DFT results

Cd2HgSSe2 (Cmc21), (010) surface, 3.7 Å film
functional: DFT (r2SCAN)
IP: 5.74 eV

Mn₃Fe₄ (R3), copper on the iron site (site 2 of 2), 1 in 20
functional: r2SCAN+rVV10
electronic density of states near the Fermi level (within about 0.4 eV): 0.713 states/eV per atom
spin polarization ratio near the Fermi energy: -60.98 %
net spin magnetisation per cell: 106.8 μ_B
maximum site-projected spin moment: 3.702 μ_B

ZrAuCu(112̄0) (P6̄m2), 8.9 Å film
functional: DFT (r2SCAN)
average distance from each atom to its closest neighbor: 2.680 Å
height difference between the highest and lowest nuclei in the film: 6.805 Å
shortest interatomic distance: 2.532 Å

K₂CuP (Cmcm), silver on the copper site, 1 in 8
functional: optPBE-vdW
remark: doubtful: it includes the strain energy of another functional's geometry
ΔE_sub: 0.03 eV

YScCSe(112̄0) (R3m), 7.1 Å film
functional: DFT-PBEsol
computed VBM–CBM gap: 0.83 eV

Ba₂IrAuGe(110) (P4/nmm), 6.5 Å film
functional: PET-MAD-S 1.6 (machine-learned potential)
γ_surf: 0.63 J m-2

ScInAl6N8 (P3m1), neutral N vacancy (site 4 of 8), 48-atom cell
functional: MGGAC
remark: doubtful: the moment doesn't fit the electron count, so bands are partly filled on this k-mesh
net spin magnetisation per cell: 0.658 μ_B
maximum site-projected spin moment: 0.042 μ_B

In5Ga2Sb7 (F222)
functional: r2SCAN+SOC
electronic density of states near the Fermi level (within about 0.4 eV): 0.396 states/eV per atom